Calculated properties

InCrF$_{3}$ (space group P3$_{1}$21)
functional: r2SCAN+rVV10
maximum local magnetic moment: 3.08 μB
magnetisation μ$_{0M}$: 0.63 T
energetic preference for ferromagnetism over the lowest-lying alternative ordering: 21 meV per magnetic atom

Ag2MnSnSe4 (space group I-4)
functional: r2SCAN meta-GGA
cell volume per atom: 27.1 Å3/atom

RbU$_{2}$O$_{6}$ (space group P4/nmm)
functional: r2SCAN meta-GGA
density: 7.04 g/cm³
formation energy ΔE$_{cp}$ relative to the most competing phases: 43 meV per atom
cohesive energy (E$_{coh}$): 6.39 eV/atom

rock-salt SnSe (space group Fm-3m)
functional: r2SCAN+rVV10
density: 6.13 g/cm³
formation energy ΔE$_{cp}$ relative to the most competing phases: 40 meV per atom
cohesive energy (E$_{coh}$): 3.52 eV/atom
electronic DOS g(E$_{F}$): 0.01 per eV per atom
observed: SnSe (Pnma): density = 6.179 g/cm³ (273 K), cohesive energy = 619 kJ/mol (heats of formation)